compound & system & functional & remark & result \\
\hline
a-In–Ga–Zn–O with cation ratio In:Ga:Zn = 5:1:6 & In atom (bonded to 6 O; 2.50 Å from the defect) at interstitial H (charge +1; as a hydroxyl; nearest metals Zn at 2.3 Å, In at 2.4 Å, In at 2.5 Å, Zn at 2.6 Å and In at 3.0 Å) & LAK on r²SCAN geometries & such values missed their lab check, which had only other elements; a learned potential made the glass & quadrupole coupling C_Q of ¹¹⁵In -94 MHz \\
low-density amorphous InGaZnO$_{4}$ (5.24 g/cm³) & In atom (bonded to 4 O at 2.03 to 2.13 Å), quenched structure 2, no defects & HSE06 on r²SCAN geometries & such values missed their lab check, which had only other elements; a learned potential made the glass & quadrupole coupling C_Q of ¹¹⁵In 235 MHz \\
amorphous In-Zn oxide (In:Zn = 5:1) & In atom (with a share of the trapped electrons; neighbours O at 2.13, 2.23 and 2.39 Å; nearest metal In at 2.99 Å; 3.69 Å from the defect) at interstitial H (charge -1; as a hydroxyl; nearest metals Zn at 2.1 Å, In at 2.5 Å, In at 2.5 Å, In at 2.6 Å and In at 3.2 Å) & HSE06 on r²SCAN geometries & such values missed their lab check, which had only other elements; a learned potential made the glass; it may ionize in a larger cell; metals trap two of the electrons, and in HSE06 such forms are almost never as stable as charge +1 & quadrupole coupling C_Q of ¹¹⁵In 316 MHz; field-gradient asymmetry η 0.67 \\
a-In–Ga–Zn–O with cation ratio In:Ga:Zn = 2:3:1 & In atom (bonded to 6 O at 2.09 to 2.37 Å), quenched structure 1, no defects & r²SCAN with semicore states & such values missed their lab check, which had only other elements; a learned potential made the glass & quadrupole coupling C_Q of ¹¹⁵In 218 MHz \\
amorphous indium zinc oxide with an atomic In:Zn ratio of 1:5 & In atom (bonded to 5 O at 2.03 to 2.27 Å), quenched structure 1, no defects & r²SCAN with semicore states & such values missed their lab check, which had only other elements; a learned potential made the glass & quadrupole coupling C_Q of ¹¹⁵In -345 MHz \\
a-In–Ga–Zn–O with cation ratio In:Ga:Zn = 3:1:1 & In atom (bonded to 5 O; 3.92 Å from the defect) at interstitial H (charge -1; as H on metal; nearest metals In at 1.9 Å, In at 2.1 Å, In at 2.9 Å, In at 3.2 Å and In at 3.7 Å) & HSE06 on r²SCAN geometries & such values missed their lab check, which had only other elements; a learned potential made the glass; usually not the lowest form at this charge; includes a lasting rearrangement of the glass & quadrupole coupling C_Q of ¹¹⁵In -178 MHz \\
a-In–Ga–Zn–O with cation ratio In:Ga:Zn = 4:2:3 & In atom (bonded to 5 O at 2.09 to 2.24 Å), quenched structure 5, no defects & r²SCAN with semicore states & such values missed their lab check, which had only other elements; a learned potential made the glass & quadrupole coupling C_Q of ¹¹⁵In 191 MHz \\
amorphous indium gallium oxide with an atomic In:Ga ratio of 2:1 & In atom (bonded to 6 O at 2.12 to 2.28 Å) (the higher in coupling of 2 such), quenched structure 1, no defects & r²SCAN with semicore states & such values missed their lab check, which had only other elements; a learned potential made the glass & quadrupole coupling C_Q of ¹¹⁵In 150 MHz \\
a-In–Ga–Zn–O with cation ratio In:Ga:Zn = 5:1:3 & In atom (bonded to 6 O; to 5 O without the defect; 3.82 Å from the defect) at interstitial H (charge -1; as H on metal; nearest metals In at 1.9 Å, In at 2.1 Å, Ga at 2.2 Å, Zn at 3.0 Å and Zn at 3.1 Å) & DFT-r2SCAN & such values missed their lab check, which had only other elements; a learned potential made the glass; usually not the lowest form at this charge & quadrupole coupling C_Q of ¹¹⁵In -172 MHz; field-gradient asymmetry η 0.62 \\
amorphous In-Ga-Zn oxide (In:Ga:Zn = 2:1:1) & In atom (bonded to 6 O; 3.90 Å from the defect) at an O vacancy holding one H (charge -1; as H on metal; the missing O was bonded to 3 In and 1 Ga; nearest metals In at 1.8 Å, In at 2.4 Å, Ga at 2.6 Å, In at 3.5 Å and In at 3.6 Å) & DFT-r2SCAN & such values missed their lab check, which had only other elements; a learned potential made the glass; it may ionize in a larger cell; metals trap two of the electrons, and in HSE06 such forms are almost never as stable as charge +1; includes a lasting rearrangement of the glass & quadrupole coupling C_Q of ¹¹⁵In 230 MHz; field-gradient asymmetry η 0.79 \\
amorphous indium gallium oxide with an atomic In:Ga ratio of 1:1 & In atom (bonded to 6 O; 2.63 Å from the defect) at interstitial H (charge +1; as a hydroxyl; nearest metals Ga at 2.4 Å, Ga at 2.5 Å, In at 2.5 Å, In at 2.6 Å and Ga at 3.1 Å) & HSE06 on r²SCAN geometries & such values missed their lab check, which had only other elements; a learned potential made the glass & quadrupole coupling C_Q of ¹¹⁵In -263 MHz \\
a-In–Ga–Zn–O with cation ratio In:Ga:Zn = 10:1:1 & In atom (bonded to 6 O at 2.13 to 2.41 Å), quenched structure 3, no defects & LAK on r²SCAN geometries & such values missed their lab check, which had only other elements; a learned potential made the glass; the sign means little, as η is near 1 & quadrupole coupling C_Q of ¹¹⁵In 76 MHz \\